We ran DFT (r2SCAN) on Sc3Zn4Ga4 [Immm] and found that its Zn–Ga nearest-neighbor distance is 2.42 Å, its Sc–Ga nearest-neighbor distance is 2.93 Å and its Sc–Zn nearest-neighbor distance is 2.95 Å.
When Hg2Tl6SeS2 [C2/m] is calculated with r2SCAN+rVV10, the Tl–S nearest-neighbor distance is 2.89 Å, the Tl–Se nearest-neighbor distance is 3.01 Å and the Hg–Tl nearest-neighbor distance is 3.18 Å.
We ran DFT (r2SCAN) on Sc2AuZn [Fm-3m] and found that its real permittivity ε′ at 633 nm is 1.3 and its imaginary part of the dielectric function at 633 nm is 9.9.
We ran DFT (r2SCAN) on Mg2Rh5B3 [P4/mbm] and found that its ε″ (interband, 0.5 eV) is 53, its ε″ (interband, 0.75 eV) is 41, its ε″ (interband, 1 eV) is 29, its ε″ (interband, 1.25 eV) is 17, its ε″ (interband, 1.5 eV) is 15 and its ε″ (interband, 2 eV) is 15.
We ran r2SCAN+rVV10 on CaZrCl6 [C2/m] and found that its effective electron mass m*e (∥ [101]) is 1.1 m₀, its electron effective mass along b is 2.1 m₀ and its effective mass mn* for electrons 2° away from [10−1] is 6.9 m₀.
When ZrMoAl [Amm2] is calculated with DFT (r2SCAN), the Fermi-level DOS projected onto Zr 4d orbitals (per eV per Zr atom) is 1.19, the Fermi-level DOS projected onto Mo 4d orbitals (per eV per Mo atom) is 0.77 and the Fermi-level DOS projected onto Al 3p orbitals (per eV per Al atom) is 0.31.
We ran hybrid DFT (HSE06) on RbNdTeSe [R3m] (remark: 4f levels left out) and found that its calculated direct band gap is 2.78 eV, its calculated Eg (with SOC) is 1.80 eV and its calculated SOC-corrected minimum direct gap is 2.64 eV.
We ran r2SCAN+U on NaFeCmWO6 [P21] and found that its me* is 4.80 m₀.
When Nb6SnSb [Pm-3] is calculated with DFT (r2SCAN), the plasma frequency is 3.10 eV, the √⟨v_F²⟩ is 2.34 ×10⁵ m/s and the ρ·λ is 14.8 ×10⁻¹⁶ Ω m².
We ran DFT (r2SCAN) on MnNi7As2Te2 [I4/mmm] and found that its electronic DOS at the Fermi energy is 0.47 per eV per atom.
When Ge14Si17P [Pm] is calculated with DFT (r2SCAN), the calculated band gap is 0.0 eV.
When La2ScPd2 [P4/mbm] is calculated with DFT (r2SCAN), the ⟨q_Bader⟩(La) is 1.22 e, the ⟨q_Bader⟩(Sc) is 0.81 e and the ⟨q_Bader⟩(Pd) is -1.63 e.
We ran DFT (r2SCAN) on MoNi6Zn [P4/mmm] (remark: metallic, and in good metals electrons carry most of the heat) and found that its Pugh ratio (K/G) is 2.10, its vl is 6.19 km s⁻¹, its transverse speed of sound is 3.34 km s⁻¹, its vm is 3.73 km s⁻¹, its Debye temperature is 496 K and its κph,min is 1.4 W/mK.
When ZrAu6Al [C2/m] is calculated with DFT (r2SCAN), the Zr-site Vzz is 2.91 ×10²¹ V/m², the quadrupole asymmetry parameter for zirconium is 0.62, the magnitude of CQ(Zr) is 12.4 MHz, the Zr NQR frequency ν_NQR (highest line) is 3.49 MHz, the Al-site Vzz is -1.40 ×10²¹ V/m² and the quadrupole asymmetry parameter for aluminum is 0.52.
We ran DFT (r2SCAN) on YAc(BO3)2 [C2/c] and found that its ΔE_hull is 27 meV per atom, its cohesive energy is 7.05 eV atom⁻¹, its ρ_calc is 5.77 g/cc and its SOC-corrected formation energy is -3.342 eV atom⁻¹.
When Y4ZrPd15 [P4/mmm] is calculated with DFT (r2SCAN), the Zr-site Vzz is -0.69 ×10²¹ V/m², the quadrupole asymmetry parameter for zirconium is 0.00, the magnitude of CQ(Zr) is 2.92 MHz and the Zr NQR frequency ν_NQR (highest line) is 0.877 MHz.